Crystal & Space group & Case & Method & Result \\
\hline
ordered NiSe$_{0.5}$S$_{0.5}$ & P-6m2 & +1.8% shear deformation between [1-100] and [0001] & PBE & calculated band-gap energy 0.00 eV \\
Ni8CN & P4/mmm & - & MACE-MPA-0 (machine-learned potential) & ΔH$_f$ 0.11 eV per atom \\